First-principles data

1. gas-phase reaction In(nPr)Cl2 → InHCl2 + propene: transition-state theory on PBE0-D3(BJ) (remark: not checked against measurements) log10 k∞ (s⁻¹) at 200 °C -8.3, log10 k∞ (s⁻¹) at 300 °C -4.6, log10 k∞ (s⁻¹) at 400 °C -1.9
2. the gas-phase dissociative ionization e⁻ + CoO(OH)2 → Co(OH)2 + O⁺ + 2 e⁻: ωB97M-V//ωB97X-D3(BJ) (remark: not checked against measurements; unsure, as CCSD(T) disagrees) thermodynamic threshold (T = 0 K) 15.71 eV
3. amorphous SiO2 with 4.1 OH per nm², tricarbonyl(trimethylenemethane)ruthenium adsorbed on a full inhibitor layer of trimethoxy(propyl)silane (bound by Si(nPr)(OMe)3 + H* → SiC5H13O2* + CH4O; 2.8 per nm²), less one molecule per cell,, 1.45 nm² cell: r2SCAN+rVV10 (remark: one patch of a glass that a learned potential made; the slab has a lower form) d_min(H_molecule–O_surface) 2.30 Å, vertical distance of the precursor's Ru above the undisturbed layer's highest heavy atom -0.2 Å, Bader charge of the adsorbate -0.01 e
4. reaction CH3CHCO* + O* → CH2CHCO* + OH* on the Co(0001) surface: RPBE//rev-vdW-DF2 activation barrier with respect to the separately adsorbed reactants 1.53 eV
5. V_Si near the fully strained Si0.5Ge0.5/Si(001) heterointerface, depth 2.0 Å in Si (interface 1), site coordinated by 4 Si: HSE06 (remark: one site in one model; one charge is only metastable; a nearby site is lower; a lower state of another sort isn't counted; this method missed its lab check) energy of the +1/0 charge transition level above the valence-band maximum of silicon 0.22 eV, (+1/0) charge transition level below the CBM of Si 0.91 eV
6. binding of C2O4²⁻ to [Zn(C2O4)(H2O)4] in water to give [Zn(C2O4)2(H2O)]²⁻ and 3 H2O, ligand, in any protonation state: oxalate: ωB97M-V/SMD//B3LYP-D4 with no outer waters (remark: this method missed its lab check; the method's mean absolute error on like measurements is 8.1 log units) common logarithm of the equilibrium binding constant at 25 °C 11.7, standard reaction free energy ΔG° at 25 °C -66.9 kJ mol⁻¹
7. gas-phase reaction WO2(OtBu)2 → WO2(OH)(OtBu) + Me2C=CH2: ωB97M(2)//PBE0-D3(BJ) (remark: not checked against measurements) reaction enthalpy at 298 K 85.7 kJ mol⁻¹
8. organosilicate glass (SiCOH) with 25% of its bridges as Si-CH2-Si (Si32C16O48H32 model), reaction Si-O + HCl → Si-Cl + H-O of one molecule with one Si-O bond, attack on Si bonded to 3 O and 1 C, cleaving one typical 1.63 Å bond to O that bridges 2 Si at 140°: rev-vdW-DF2 on r2SCAN+rVV10 geometries (remark: the same calculation in r2SCAN+rVV10 missed its lab check on reaction energies; the glass is a bond-switching model; the attacked bond doesn't fully break) reaction energy relative to the gas-phase molecule and the pristine glass (negative = exothermic) 1.06 eV